hexagonal MgCaOS (#186); PBEsol (remark: without LO-TO splitting); highest zone-center phonon frequency 660 cm-1
Rb2InH5 (P4/mmm); r²SCAN (remark: without LO-TO splitting); highest zone-center phonon frequency 1368 cm-1
tetragonal WLiAgO4 (#82); PBEsol (remark: without LO-TO splitting); highest zone-center phonon frequency 901 cm-1
FeCo2Pt5 (Cmmm); SevenNet-0 (machine-learned potential) (remark: without LO-TO splitting); highest zone-center phonon frequency 171 cm-1
tetragonal Pd2CaSiP (#107); PET-OMat-S (machine-learned potential) (remark: without LO-TO splitting); highest zone-center phonon frequency 400 cm-1
tetragonal SnNiCu2 (#123), under uniaxial strain of -3% in the [110] direction; PBEsol (remark: without LO-TO splitting); highest zone-center phonon frequency 254 cm-1
monoclinic C4H4N8O2 (#14), under 6 GPa pressure; r2SCAN+D3(BJ) (remark: without LO-TO splitting); highest zone-center phonon frequency 3346 cm-1
FeCoPd4Si10 (C2/m); PET-OMat-S (machine-learned potential) (remark: without LO-TO splitting); highest zone-center phonon frequency 448 cm-1